When V2Ir3Cu3 (space group P-4m2) is calculated with BLYP (remark: doubtful: it includes the strain energy of another functional's geometry), the formation energy is -0.12 eV/atom.
We ran PET-OMat-S (machine-learned potential) on Pb3CGe2 (space group I-4m2) and found that its formation energy is 0.75 eV/atom.